Calculated properties

- 1T-titanium disulfide (P-3m1), +1% biaxial strain parallel to (0001): r2SCAN+rVV10 strain normal to the (0001) plane -0.476 %